{"formula": "thermal ALD of CuAl2 on Al/Cu-terminated θ-CuAl2(101) from Cu(hfac)(cod), then AlCl3, then H2", "case": "doses: 10 Pa for 2 s then 100 Pa for 10 s then 100 Pa for 10 s, with 5 s purges, cod: 1,5-cyclooctadiene, hfac: hexafluoroacetylacetonate", "xc": "a mean-field microkinetic model on r²SCAN+rVV10//rev-vdW-DF2 (worse than guessing on published processes)", "remark": "this model missed its lab check; the precursor already loosens a ligand as it lands; the model has no sink for the precursor's carbon, so any that stays limits growth; saturation is unsure, as dense layers rebuild the surface; no growth of CuAl2, with solid Al2O3 favoured; that may be false, as this functional puts deposition too far uphill", "net Al growth per cycle (400 °C) [atoms/nm²]": 0.0076, "net Cu growth per cycle (400 °C) [atoms/nm²]": 0.017}